bare tetragonal SrTiO3(001), SrO-ended, ordered monolayer of the sulfonic acid C12H26O3S (R-SO3H → RSO3* + H*, R = dodecyl, H* on a surface anion), surface density 4.95 molecules per nm², 3 in each cell by optB88-vdW on rev-vdW-DF2 geometries (remark: this kind of calculation missed its lab check; such changes were mostly too negative) => change in work function on coating (the step in the vacuum level, with no band bending) 2.02 eV
clean alpha-Al2O3 (0001), ordered monolayer of the thiol C7H8S (R-SH → RS* + H*, R = benzyl, H* on a surface anion), surface density 5.11 molecules per nm², 2 in each cell by r2SCAN+rVV10 on rev-vdW-DF2 geometries (remark: this kind of calculation missed its lab check; such changes were mostly too negative) => change in work function on coating (the step in the vacuum level, with no band bending) 1.09 eV